We ran r²SCAN on Sc5BSe4 (I4/m, No. 87) and found that its energy width ΔE of the hyperbolic window is 0.00 eV and its ⟨ε2^inter⟩ (800–2500 nm) is 3.7. We ran r²SCAN on Pd4YCa3 (P4/mmm, No. 123) and found that its elastic shear modulus is 28.1 GPa, its elastic modulus is 73.6 GPa, its transverse contraction ratio is 0.31, its crystallographic density Dx is 6.10 g cm⁻³, its B is 64.8 GPa and its universal anisotropy is 0.02.